Computed values

Task: estimate the mBJ result for CdZn3Se3Te [P3m1].
Answer: calculated bandgap energy 1.71 eV